Simulation summary

FeO8ScZn5 [R3m] by r2SCAN+U → E(lowest collinear) − E(spin spiral) 14.4 meV per magnetic atom, magnitude of the spin-spiral wave vector q 368 ° per nm, modulation period of the spiral spin structure 10 Å, angular deviation δθ from collinearity for the nearest twisted spin pair in the magnetic spiral 60 degrees
BaCo3O14P4 [P2_1/c] by r2SCAN+U → E(lowest collinear) − E(spin spiral) 0.0 meV per magnetic atom, angular deviation δθ from collinearity for the nearest twisted spin pair in the magnetic spiral 0.00 degrees, magnitude of the spin-spiral wave vector q 0 ° per nm
ZnNiCoScO5 [P3m1] by r2SCAN+U → E(lowest collinear) − E(spin spiral) 2.7 meV per magnetic atom, magnitude of the spin-spiral wave vector q 741 ° per nm, modulation period of the spiral spin structure 5 Å, angular deviation δθ from collinearity for the nearest twisted spin pair in the magnetic spiral 60 degrees
BMn5Si3 [P6_3/mcm] by r2SCAN → E(lowest collinear) − E(spin spiral) 0.0 meV per magnetic atom, magnitude of the spin-spiral wave vector q 0 ° per nm, angular deviation δθ from collinearity for the nearest twisted spin pair in the magnetic spiral 0.00 degrees, fraction of the spin-twist energy cost canceled by competing exchange interactions 50 %
perovskite terbium manganite by r2SCAN → E(lowest collinear) − E(spin spiral) 0.0 meV per magnetic atom, magnitude of the spin-spiral wave vector q 0 ° per nm, angular deviation δθ from collinearity for the nearest twisted spin pair in the magnetic spiral 0.00 degrees, fraction of the spin-twist energy cost canceled by competing exchange interactions 85 %
O6Re2Tc [P-31m] by r2SCAN → E(lowest collinear) − E(spin spiral) 0.0 meV per magnetic atom, magnitude of the spin-spiral wave vector q 0 ° per nm, angular deviation δθ from collinearity for the nearest twisted spin pair in the magnetic spiral 0.00 degrees, fraction of the spin-twist energy cost canceled by competing exchange interactions 100 %
MgO6Ru2 [Pbcn] by r2SCAN+rVV10 → E(lowest collinear) − E(spin spiral) 0.0 meV per magnetic atom, magnitude of the spin-spiral wave vector q 0 ° per nm, angular deviation δθ from collinearity for the nearest twisted spin pair in the magnetic spiral 0.00 degrees, fraction of the spin-twist energy cost canceled by competing exchange interactions 45 %
AlB2Ir5Mn2 [P4/mbm] by r2SCAN → E(lowest collinear) − E(spin spiral) 0.0 meV per magnetic atom, magnitude of the spin-spiral wave vector q 0 ° per nm, angular deviation δθ from collinearity for the nearest twisted spin pair in the magnetic spiral 0.00 degrees
Mn2CrS3 [Ibam] by r2SCAN → E(lowest collinear) − E(spin spiral) 1.9 meV per magnetic atom, magnitude of the spin-spiral wave vector q 337 ° per nm, modulation period of the spiral spin structure 11 Å, angular deviation δθ from collinearity for the nearest twisted spin pair in the magnetic spiral 15 degrees
AlCo2Mn [P4/mmm] by r2SCAN → E(lowest collinear) − E(spin spiral) 0.0 meV per magnetic atom, magnitude of the spin-spiral wave vector q 0 ° per nm, angular deviation δθ from collinearity for the nearest twisted spin pair in the magnetic spiral 0.00 degrees
CoFe3In3O12Sn [R3] by r2SCAN+U → E(lowest collinear) − E(spin spiral) 0.0 meV per magnetic atom, fraction of the spin-twist energy cost canceled by competing exchange interactions 10 %, angular deviation δθ from collinearity for the nearest twisted spin pair in the magnetic spiral 0.00 degrees, magnitude of the spin-spiral wave vector q 0 ° per nm
B2Fe3Gd [P6/mmm] by r2SCAN → E(lowest collinear) − E(spin spiral) 0.0 meV per magnetic atom, magnitude of the spin-spiral wave vector q 0 ° per nm, angular deviation δθ from collinearity for the nearest twisted spin pair in the magnetic spiral 0.00 degrees, fraction of the spin-twist energy cost canceled by competing exchange interactions 85 %
IrO5Sr2 [Pna2_1] by r2SCAN → E(lowest collinear) − E(spin spiral) 1.6 meV per magnetic atom, magnitude of the spin-spiral wave vector q 229 ° per nm, modulation period of the spiral spin structure 16 Å, angular deviation δθ from collinearity for the nearest twisted spin pair in the magnetic spiral 62 degrees
distrontium copper trioxide [Immm] by r2SCAN+U → E(lowest collinear) − E(spin spiral) 0.0 meV per magnetic atom, fraction of the spin-twist energy cost canceled by competing exchange interactions 30 %, angular deviation δθ from collinearity for the nearest twisted spin pair in the magnetic spiral 0.00 degrees, magnitude of the spin-spiral wave vector q 0 ° per nm
Cu2CdO4 [Fd-3m] by r2SCAN+U → E(lowest collinear) − E(spin spiral) 0.4 meV per magnetic atom
Au5Mn2Pd5 [C2/m] by r2SCAN → E(lowest collinear) − E(spin spiral) 0.0 meV per magnetic atom, angular deviation δθ from collinearity for the nearest twisted spin pair in the magnetic spiral 0.00 degrees, magnitude of the spin-spiral wave vector q 0 ° per nm
MgNiO2 [R-3m] by r2SCAN+U → E(lowest collinear) − E(spin spiral) 0.0 meV per magnetic atom, magnitude of the spin-spiral wave vector q 0 ° per nm, angular deviation δθ from collinearity for the nearest twisted spin pair in the magnetic spiral 0.00 degrees, fraction of the spin-twist energy cost canceled by competing exchange interactions 35 %
Mg6Mn5Ni4O20 [C2] by r2SCAN+U → E(lowest collinear) − E(spin spiral) 1.3 meV per magnetic atom, magnitude of the spin-spiral wave vector q 214 ° per nm, modulation period of the spiral spin structure 17 Å
F6FeHf [Immm] by r2SCAN+U → E(lowest collinear) − E(spin spiral) 0.0 meV per magnetic atom, angular deviation δθ from collinearity for the nearest twisted spin pair in the magnetic spiral 0.00 degrees, magnitude of the spin-spiral wave vector q 0 ° per nm
Bi3FeO6 [Cmc2_1] by r2SCAN+U → E(lowest collinear) − E(spin spiral) 0.0 meV per magnetic atom, angular deviation δθ from collinearity for the nearest twisted spin pair in the magnetic spiral 0.00 degrees, magnitude of the spin-spiral wave vector q 0 ° per nm
MnNi2Si5Y2 [Ibam] by r2SCAN → E(lowest collinear) − E(spin spiral) 0.0 meV per magnetic atom, magnitude of the spin-spiral wave vector q 0 ° per nm, angular deviation δθ from collinearity for the nearest twisted spin pair in the magnetic spiral 0.00 degrees
Co5Ga6 [Immm] by r2SCAN → E(lowest collinear) − E(spin spiral) 0.0 meV per magnetic atom, angular deviation δθ from collinearity for the nearest twisted spin pair in the magnetic spiral 0.00 degrees, magnitude of the spin-spiral wave vector q 0 ° per nm
Gd3In5O12 [P31m] by r2SCAN → E(lowest collinear) − E(spin spiral) 0.0 meV per magnetic atom, magnitude of the spin-spiral wave vector q 0 ° per nm, angular deviation δθ from collinearity for the nearest twisted spin pair in the magnetic spiral 0.00 degrees
AgF5Fe [C2/c] by r2SCAN+U → E(lowest collinear) − E(spin spiral) 0.0 meV per magnetic atom, fraction of the spin-twist energy cost canceled by competing exchange interactions 15 %, angular deviation δθ from collinearity for the nearest twisted spin pair in the magnetic spiral 0.00 degrees, magnitude of the spin-spiral wave vector q 0 ° per nm
Fe3Ga5O12 [R3] by r2SCAN → E(lowest collinear) − E(spin spiral) 0.0 meV per magnetic atom, angular deviation δθ from collinearity for the nearest twisted spin pair in the magnetic spiral 0.00 degrees, magnitude of the spin-spiral wave vector q 0 ° per nm
Au2Mn3Th [P6/mmm] by r2SCAN → E(lowest collinear) − E(spin spiral) 8.5 meV per magnetic atom, magnitude of the spin-spiral wave vector q 435 ° per nm, modulation period of the spiral spin structure 8 Å, angular deviation δθ from collinearity for the nearest twisted spin pair in the magnetic spiral 60 degrees
Hf10MnSb5 [I422] by r2SCAN → E(lowest collinear) − E(spin spiral) 0.0 meV per magnetic atom, angular deviation δθ from collinearity for the nearest twisted spin pair in the magnetic spiral 0.00 degrees, magnitude of the spin-spiral wave vector q 0 ° per nm
Lu2CuFeO5 [R3m] by r2SCAN+U → E(lowest collinear) − E(spin spiral) 10.3 meV per magnetic atom, magnitude of the spin-spiral wave vector q 351 ° per nm, modulation period of the spiral spin structure 10 Å, angular deviation δθ from collinearity for the nearest twisted spin pair in the magnetic spiral 60 degrees
FeSb6Ti5 [P-3m1] by r2SCAN → E(lowest collinear) − E(spin spiral) 0.0 meV per magnetic atom, magnitude of the spin-spiral wave vector q 0 ° per nm, angular deviation δθ from collinearity for the nearest twisted spin pair in the magnetic spiral 0.00 degrees
Mg4V3O7 [C2/m] by r2SCAN+U → E(lowest collinear) − E(spin spiral) 2.8 meV per magnetic atom, angular deviation δθ from collinearity for the nearest twisted spin pair in the magnetic spiral 41 degrees
Be4MnO5 [Cmc2_1] by r2SCAN+U → E(lowest collinear) − E(spin spiral) 0.0 meV per magnetic atom, magnitude of the spin-spiral wave vector q 0 ° per nm, angular deviation δθ from collinearity for the nearest twisted spin pair in the magnetic spiral 0.00 degrees, fraction of the spin-twist energy cost canceled by competing exchange interactions 0.00 %
La7Mo7O30 [R-3] by r2SCAN+U → E(lowest collinear) − E(spin spiral) 0.0 meV per magnetic atom, angular deviation δθ from collinearity for the nearest twisted spin pair in the magnetic spiral 0.00 degrees, magnitude of the spin-spiral wave vector q 0 ° per nm